LAK on r2SCAN geometries predicts that a Ga atom (neighbours O at 1.82, 1.88 and 1.94 Å; H at 1.51 Å; nearest metal Zn at 2.76 Å; 1.51 Å from the defect) at an O vacancy holding two H (charge 0; as two H on metals; the missing O was bonded to 1 In and 2 Ga; nearest metals Ga at 2.1 Å, In at 2.1 Å, Ga at 2.4 Å, Ga at 3.2 Å and In at 3.7 Å) in amorphous multicomponent oxide with In, Ga and Zn cations in a mole ratio of 3:2:1 (remark: such values missed their lab check; a learned potential made the glass) has a C_Q(⁷¹Ga) of -38.0 MHz and an EFG asymmetry parameter η of 0.73.
transition-state theory on RPBE gives a single Rh adatom on the Ni(100) surface (remark: the same calculation in r2SCAN+rVV10 missed its lab check on barriers; the prefactor is assumed, and may be tenfold off) a per-path rate constant for adatom exchange with a surface atom at 25 °C of 8.7e-06 s⁻¹, a per-path rate constant for adatom exchange with a surface atom at 100 °C of 0.029 s⁻¹, a per-path rate constant for adatom exchange with a surface atom at 250 °C of 300 s⁻¹ and a per-path rate constant for adatom exchange with a surface atom at 400 °C of 51000 s⁻¹.
DFT (r2SCAN) gives Nb_Ga-substituted α-Ga$_{2}$O$_{3}$ (R-3c) at an Nb fraction of 1.56% on the Ga site, 6.5×10²⁰ cm⁻³ (periodic array of neutral dopants, at the undoped r2SCAN lattice, no spin-orbit coupling) (remark: not checked against measurements; dopant states pin the Fermi level, so the carrier count is an estimate) a band velocity relative to the undoped band's (corrected for the array's band folding, conduction band, at the level that 0.5 electrons per dopant would reach) of 0.99, a spectral weight kept by the unfolded band (conduction band, at the level that 0.5 electrons per dopant would reach) of 98 %, a share of the band on Nb (conduction band, at the level that 0.5 electrons per dopant would reach) of 0.7 % and a share of the band on the replaced atom before doping (conduction band, at the level that 0.5 electrons per dopant would reach) of 0.9 %.
hybrid DFT (HSE06) gives a zirconium–aluminum defect pair (ZrY–AlY) in cubic Y$_{2}$O$_{3}$ in Ia$\bar{3}$ (in its lowest form at each charge) (remark: the supercell may bias an open shell's anisotropy; unreliable, as a carrier is only weakly bound; not checked against measurements) a lowest principal elastic dipole moment at charge 0 (positive sign: defect expands the lattice) of -21.3 eV, a second-largest principal component of the elastic dipole tensor for charge state 0 (positive if the defect expands the lattice) of -10.3 eV and a largest eigenvalue of the defect force-dipole tensor at charge 0 (positive when the defect expands the lattice) of -5.2 eV.
hybrid DFT (HSE06) predicts that zirconium replacing magnesium (ZrMg) in MgO (net spin 0 μB at charge +2 and 1 μB at charge +1) (remark: such values missed their lab check) has an E$_{rel}$ (q = +2, from the q = +1 geometry) of 1.28 eV, a S$_{HR}$ in charge state +2, from the geometry of charge state +1 of 16, a ħω_eff, charge state q = +2, along the +2/+1 configuration coordinate of 79 meV, an E$_{rel}$ (q = +1, from the q = +2 geometry) of 1.29 eV, a S$_{HR}$ in charge state +1, from the geometry of charge state +2 of 16 and a ħω_eff, charge state q = +1, along the +2/+1 configuration coordinate of 77 meV.
rev-vdW-DF2 gives Ti(CH3) adsorbed on Al-terminated Al3Ti(110) precovered with 5.7 Al(CH3) per nm² (1.4 nm² cell) (remark: the layer has a lower arrangement that the search missed; the search may have missed a lower arrangement of the layer) a net QTAIM charge on the adsorbate of 0.16 e, a ΔΦ$_{ads}$ of -0.23 eV and a highest harmonic wavenumber of the adsorbate of 2984 cm⁻¹.
DFT (r2SCAN) gives a Zn atom (bonded to 3 O; to 4 O without the defect; 2.68 Å from the defect) at an O vacancy (charge 0; the missing O was bonded to 1 In and 3 Zn; nearest metals In at 1.8 Å, Zn at 1.9 Å, Zn at 2.1 Å, Zn at 2.7 Å and Zn at 3.7 Å) in amorphous multicomponent oxide with In, Ga and Zn cations in a mole ratio of 5:1:6 (remark: such values missed their lab check; a learned potential made the glass) a ⁶⁷Zn quadrupole coupling constant (C_Q) of 54.5 MHz and an EFG asymmetry parameter η of 0.49.
transition-state theory on r2SCAN+rVV10 gives the reaction PHC(CH3)3* → PH* + H* + CH2C(CH3)2(g) (β-hydride elimination; the group's β H atom goes to a surface As atom that is bonded to its site) at two bonded surface atoms (Al-PHC(CH3)3 and As-H) on otherwise adsorbate-free AlAs(110) surface (1.36 nm² cell) (remark: not checked against measurements; a lower path may exist) a log10 of k in 1/s for the activated step at a temperature of 400 °C of -7.9, a log10 of k in 1/s for the activated step at a temperature of 550 °C of -3.9 and a log10 of k in 1/s for the activated step at a temperature of 700 °C of -1.1.
harmonic transition-state theory on RPBE//rev-vdW-DF2 predicts that BF$_{3}$* dissociation to BF$_{2}$* + F* at the (100) surface of iridium has a log10 of the forward rate constant in s⁻¹ at 200 °C of 1.3, a log10 of the forward rate constant in s⁻¹ at 300 °C of 3.0, a log10 of the forward rate constant in s⁻¹ at 400 °C of 4.3, a log10 of the reverse rate constant in s⁻¹ at 300 °C, per site at unit coverages of 10.6 and a log10 of the reaction probability per gas-surface collision at 300 °C of -12.5.
CCSD(T)//ωB97X-D3(BJ) gives the gas-phase abstraction IrCl(CO)3 + SiCl3 → Ir(CO)3 + SiCl4 (remark: the same calculation in ωB97M-V missed its lab check on transition metals' reaction enthalpies; strong spin-orbit coupling is left out) an enthalpy change of the reaction at 298 K of -66.3 kJ/mol.
HSE06 on r2SCAN geometries gives an O atom (bonded to 2 In and 2 Zn; 3.19 Å from the defect) at an O vacancy (charge +2; the missing O was bonded to 4 Zn; nearest metals Zn at 1.8 Å, Zn at 1.9 Å, Zn at 2.0 Å, Zn at 2.1 Å and Zn at 3.0 Å) in non-crystalline In-Zn oxide of metal composition In:Zn = 1:3 (remark: such values missed their lab check; a learned potential made the glass) a ¹⁷O C_Q of 2.20 MHz.
r2SCAN+rVV10 gives a surface N atom (bonded to 5 Ta, and to Mo of the adsorbate; 0.6 Å below the adsorbate-free surface's top heavy atom) beside the adsorbed product of the step MoO2Cl2 → MoO2Cl* + Cl* on clean c-TaN(100) with a distorted structure (coverage 0.65 per nm²) (remark: the thin slab distorts; the surface is metastable, as it has a lower form; the program warned about the relaxation's electronic state; the product may have lower forms) a shortest N–Ta bond length of 2.16 Å, a distance from N to its farthest bonded Ta neighbor of 2.33 Å and a d(N–Mo_ads) of 2.26 Å.
HSE06 on r2SCAN geometries gives a Ga atom (bonded to 5 O; 3.77 Å from the defect) at an O vacancy (charge +2; the missing O was bonded to 4 In; nearest metals In at 2.3 Å, In at 2.3 Å, In at 2.5 Å, In at 2.7 Å and Ga at 3.8 Å) in amorphous In-Ga oxide (In:Ga = 2:1) (remark: such values missed their lab check; a learned potential made the glass) a C_Q(⁷¹Ga) of 17.0 MHz.
r2SCAN with HSE06 band edges gives interstitial Ta in GaAl3P4 in P-43m (an ordered alloy) (remark: a lower state may be missing; such peaks were too low in GaN) a vertical emission energy for radiative electron capture by the +2 state of 1.09 eV.
PBEsol on HSE06 geometries predicts that C on O's site next to Nb on Zr's site in monoclinic ZrO2 in P21/c (charge -2, spin 1/2, on the O site with 4 Zr at a mean 2.21 Å, about C1 symmetry, nucleus: Zr with 6 O at 2.08 to 2.30 Å and 1 C at 2.15 Å, 3.3 Å from the atom with the most spin) has an atomic spin population (Voronoi partitioning) of 0.002 electrons.
r2SCAN on HSE06 geometries predicts that a scandium–carbon defect pair (ScHf–CO) in baddeleyite-type HfO$_{2}$ (charge +2, spin 1/2, on the O site with 3 Hf at a mean 2.08 Å, about C1 symmetry, nucleus: Hf with 7 O at 2.07 to 2.21 Å, 2.9 Å from the atom with the most spin) has an atomic spin population (Voronoi partitioning) of 0.011 electrons.